{"compound": "zinc-blende SZn", "system": "Mo_Zn center, μ_i = μ_i(pure element) for every species", "method": "rev-vdW-DF2 with HSE06 band edges", "remark": "not checked against measurements", "formation energy for E_F in the middle of the band gap [eV]": 3.45, "thermodynamically stable charge state at E_F = E_VBM + E_g/2 [e]": 1}
{"compound": "GaN in the P63mc structure containing 6.1×10²⁰ phosphorus impurities per cubic centimeter on 1.39% of the nitrogen lattice positions", "system": "periodic neutral impurities, r2SCAN lattice of the undoped host, spin-orbit coupling neglected", "method": "r2SCAN", "remark": "not checked against measurements", "E_v(doped) − E_v(undoped) for the lowest sublevel of the split edge [eV]": -0.149, "spectral weight (SW) of the lowest of the levels split from the top of the valence band [%]": 31, "valence band edge shift due to doping (second split component from the bottom) [eV]": 0.146, "second-lowest-sublevel spectral weight of the split valence band edge E_v [%]": 64}
{"compound": "amorphous In-Ga-Zn oxide (In:Ga:Zn = 2:1:1)", "system": "O atom (neighbours Ga at 1.88 Å (which has 4 O), Ga at 2.01 Å (4 O), Zn at 2.07 Å (4 O), In at 2.24 Å (5 O); 2.52 Å from the defect) at an O vacancy (charge +2; the missing O was bonded to 2 Ga and 1 Zn; nearest metals Ga at 1.8 Å, Zn at 1.9 Å, Ga at 2.7 Å, Ga at 2.7 Å and Ga at 3.4 Å), 1 eV broadening, energy scale calibrated to ZnO's measured peak", "method": "LAK with a full core hole on r²SCAN geometries", "remark": "not checked against measurements; a learned potential made the glass", "cross section at the 1st of 2 maxima in the O K-edge NEXAFS spectrum [Mb]": 1.38, "O K-edge absorption cross section at the 2nd of 2 peaks [Mb]": 0.92}
{"compound": "wurtzite AlN", "space_group": "P63mc", "system": "N_i-B_Al associate, charge -1, Cs symmetry, local vibrational mode: the highest of 3, shared by the defect's N and B", "method": "PBEsol at r²SCAN's lattice", "harmonic vibrational wavenumber [cm^-1]": 1183}
{"compound": "Hf(NEtMe)4 adsorbed on bare Si0.5Ge0.5(100), with buckled dimers (p(2×2))", "system": "non-dissociative adsorption, θ = 0.41 nm⁻²", "method": "RPBE-D3//r²SCAN+rVV10", "remark": "the same calculation in r2SCAN+rVV10 missed its lab check; one random arrangement of the alloy", "ΔE_ads (negative means binding) [eV]": -2.84}
{"compound": "MgCl2 (top)/ZrS2 (bottom) bilayer with antiparallel alignment and AbC AcB stacking", "system": "stacking notation starts at the bottom, capitals mark anions, common in-plane lattice imposed on the layers", "method": "rev-vdW-DF2", "remark": "not checked against measurements", "interlayer separation measured between the facing planes of atoms [Å]": 3.042, "electrostatic potential difference (vacuum above minus vacuum below) [mV]": 95.9, "rigid-layer shear mode frequency [cm^-1]": 20.1, "interlayer breathing frequency ω_LB in the rigid-layer model [cm^-1]": 42.1}
{"compound": "monoclinic Ga2O3", "system": "V_Ga-N_O associate, 4 O around the Ga site (mean 1.84 Å) and 3 Ga around the O site (mean 1.87 Å), M = 0 μ_B for charge -2, 1 μ_B for charge -3", "method": "DD-r²SCAN", "remark": "one charge is never the lowest (negative U); a lower electronic state was found; the pair isn't bound at some charges; one vibration describes it poorly; such barriers missed their lab check, and real ones can be far lower", "classical barrier to electron trapping by the defect in charge state -2, from configuration-coordinate curves [eV]": 0.38}
{"compound": "Al substituting for Co at the coincidence interface of Si-terminated CoSi2(111) with Si-terminated 3C-SiC(111)", "system": "1.10 nm² of interface per solute atom, surface cell ratio 9:13, relative rotation 13.9°, residual SiC strain 1.5% / 1.5%", "method": "r2SCAN", "remark": "this method missed its lab check; an idealized interface, with no sites tried inside the SiC; includes a transfer of charge that parted faces wouldn't have", "solute-induced change in the work of separation per solute atom in the Rice-Wang model, solute on the SiC side after fracture (negative = embrittling) [eV]": -1.31, "solute-induced change in the work of separation per unit area, with the solute left on the SiC fracture surface [J/m^2]": -0.19}
{"compound": "monoclinic ZrO2", "space_group": "P21/c", "system": "Ga on Zr's site next to a vacancy of O, charge -2, spin 1/2, on the O site with 3 Zr at a mean 2.09 Å, about C1 symmetry, nucleus: O with 4 Zr at 2.15 to 2.27 Å, 3.98 Å from the atom with the most spin", "method": "HSE06", "¹⁷O A-tensor eigenvalue of smallest magnitude [MHz]": 0.47, "intermediate-magnitude principal value of the ¹⁷O hyperfine tensor [MHz]": 0.65, "¹⁷O HFC principal value A_ii (greatest in magnitude) [MHz]": -6.92, "core correction A_1c to the ¹⁷O Fermi-contact hyperfine coupling [MHz]": 1.62}
{"compound": "CH2NC adsorbed on Al/Ru-terminated RuAl(110)", "method": "r²SCAN+rVV10//rev-vdW-DF2", "remark": "the same calculation in rev-vdW-DF2 missed its lab check; the slab's lower magnetic state isn't used", "ΔE_f (vs. CH4(g), NH3(g), H2(g)) [eV]": 3.15}
{"compound": "pristine TiN (100) facet", "system": "surface N atom (bonded to 5 Ti, and to Al of the adsorbate; level with the adsorbate-free surface's top heavy atom) beside the adsorbed product of the step AlCl3 → AlCl2* + Cl*, surface coverage 0.86 nm⁻²", "method": "r²SCAN on r²SCAN+rVV10 geometries", "remark": "the product may have lower forms", "Bader effective charge of nitrogen in the ground state [e]": -1.94, "Bader charge of N with the core hole (hole charge included) [e]": -1.58}
{"compound": "gas-phase dissociative ionization e⁻ + Mg(SiMe3)Cl → MgCl⁺ + SiMe3 + 2 e⁻", "method": "r²SCAN-D4//ωB97X-D3(BJ)", "remark": "not checked against measurements", "thermochemical onset at 0 K [eV]": 9.97}
{"compound": "amorphous In-Zn oxide (In:Zn = 1:1)", "system": "O atom (bonded to 2 In and 2 Zn; 3.18 Å from the defect) at interstitial H (charge -1; as H on metal; nearest metals In at 1.9 Å, In at 2.0 Å, In at 2.6 Å, In at 3.2 Å and In at 3.5 Å)", "method": "LAK on r²SCAN geometries", "remark": "such values missed their lab check; a learned potential made the glass; usually not the lowest form at this charge; the sign means little, as η is near 1", "¹⁷O quadrupole coupling C_Q (eQV_zz/h) [MHz]": 3.14}
{"compound": "a single Mg adatom on Si(111), with one Cl on each top Si atom", "method": "r²SCAN+rVV10", "remark": "this method missed its lab check on barriers; the adatom is metastable, as it's lower once it enters or rearranges the surface", "lowest hopping diffusion barrier [eV]": 0.321}
{"compound": "monoclinic HfO2(010) slab contacted on both sides by TiN(001)", "system": "Hf atom (bonded to 5 O at 2.05 to 2.18 Å; 2.1 Å from the defect's centre; 5.4 Å into the monoclinic HfO2(010) from the electrode's outer plane) at an O vacancy (4.4 Å into the monoclinic HfO2(010) from the electrode's outer plane) in a stack", "method": "r2SCAN", "remark": "one small model of the interface; the stack has a lower, rebuilt form", "Bader atomic charge Q_B(Hf) in the electronic ground state [e]": 2.15}
{"compound": "sublimation 1/2 Ti2(thd)2(OiPr)6(s) → TiC20H40O5(g)", "system": "molecular crystal, space group P-1, Z = 1 per primitive cell, hypothetical packing taken from the Hf analogue, ordered model of a disordered crystal", "method": "rev-vdW-DF2", "remark": "this method missed its lab check on differences between like compounds", "ZPE correction to the sublimation energy [kJ/mol]": -5.6}
{"compound": "otherwise clean GaP(110) surface", "system": "reaction PH3(g) + CH3* → PH2* + CH4(g) (exchange with a surface group; the molecule's H atom bonds to the surface group's C atom, and the rest of the molecule stays on the surface) at a surface Ga atom, H adsorbed on a neighboring P atom, simulation cell of 1.25 nm²", "method": "r²SCAN+rVV10", "remark": "its k-points omit Γ, so the gap may be too wide", "E_HOMO (slab, vs. vacuum, before reaction) [eV]": -5.62, "vacuum-aligned lowest empty level of the slab before the surface reaction [eV]": -3.71, "E_HOMO (slab, vs. vacuum, after reaction, any gas product removed) [eV]": -5.72}
{"compound": "amorphous Sc2O3 network", "system": "one Ar atom, at the top of the barrier in one periodic cell's bottleneck, closest contact 2.46 Å between Ar of the gas and O of the glass, opening centred 2.05 Å from the nearest atom of the undisturbed structure", "method": "r²SCAN+rVV10", "remark": "a learned potential made the glass; bonds of the glass change; the gas only turns or shifts at the saddle; a lower path may be missing", "ω_harm of the guest (highest mode, fixed host) [cm^-1]": 310, "2nd highest harmonic frequency of the guest (host atoms fixed) [cm^-1]": 240}
{"compound": "the reaction AlH3I* + Cu* → AlH2I* + CuH* on Al/Cu-terminated θ-CuAl2(101)", "method": "harmonic transition-state theory on optB88-vdW//rev-vdW-DF2", "remark": "the same calculation in rev-vdW-DF2 missed its lab check on barriers", "log10 of the forward rate constant in s⁻¹ at 200 °C, per site at unit coverages": 9.4, "log10 of the forward rate constant in s⁻¹ at 300 °C, per site at unit coverages": 10.1, "log10 of the forward rate constant in s⁻¹ at 400 °C, per site at unit coverages": 10.6, "log10 k_b (s⁻¹ per site, unit coverages) at 300 °C": 9.6}
{"compound": "hydroxyl-terminated MgO(111) (bridging OH, 13.1 nm⁻²)", "system": "band of the rock of CH3 bonded to N (the highest in wavenumber of 3 such; 3 modes per cell) at the reacting site after the step O-H* + Hf(NMe2)4 → O-Hf(NMe2)3* + HNMe2, 0.9 nm² per periodic cell", "method": "PBEsol", "remark": "such values missed their lab check in r2SCAN+rVV10; the product may have lower forms", "intensity-weighted mean harmonic frequency [cm^-1]": 1212}
{"compound": "aqueous cleavage of the Si-H bond of Si(OH)-H on an edge of a ten-atom cage cut from silicon and capped with H, as on a (100) face (a cluster model of silicon) by water (helped by NH3)", "system": "associative attack at 1 molar etchant, with 3 more water molecules included explicitly", "method": "ωB97M-V/SMD//B3LYP-D4", "remark": "this method missed its lab check; no saddle was found, so a constrained structure stands in for it", "free energy of the second transition state (Si–H bond breaking) relative to the isolated reactants at 25 °C [kJ/mol]": 74.1}
{"compound": "amorphous ternary oxide containing indium and zinc in a mole ratio of 1 to 2", "system": "O atom (bonded to 1 In and 3 Zn; 2.95 Å from the defect) at an O vacancy (charge 0; the missing O was bonded to 1 In and 2 Zn; nearest metals Zn at 1.6 Å, Zn at 1.6 Å, In at 1.9 Å, Zn at 3.3 Å and Zn at 3.4 Å)", "method": "r2SCAN", "remark": "such values missed their lab check; a learned potential made the glass", "¹⁷O quadrupole coupling C_Q (eQV_zz/h) [MHz]": -1.85, "EFG asymmetry parameter η": 0.68}
{"compound": "monoclinic HfO2", "system": "Lu_Hf-F_O associate, charge +1, spin 1/2, on the O site with 3 Hf at a mean 2.08 Å, about C1 symmetry, nucleus: O with 3 Hf at 2.06 to 2.17 Å, 2.52 Å from the atom with the most spin", "method": "DD-PBE0 on HSE06 geometries", "a_iso(¹⁷O) [MHz]": -26.7, "¹⁷O dipolar hyperfine coupling T (A∥ = a_iso + 2T) [MHz]": -29.2, "C_Q(¹⁷O) [MHz]": -2.86, "Voronoi atomic spin population ρ [electrons]": 0.177}
{"compound": "Si2Ti", "space_group": "Fddd", "system": "unsupported (111) film with a thickness of 0.87 nm, made, cell setting a shortest and c longest, 14 layers thick, Si termination top and bottom with the cut 0.28 Å above the next Si layer, ordered adsorbed O at 4.4 nm⁻² on the top side only", "method": "PBEsol on rescaled r²SCAN geometries", "remark": "this method missed its lab check on elements' work functions; partly reconstructed from the ideal cut", "WF (avg. of top and bottom faces) [eV]": 5.05}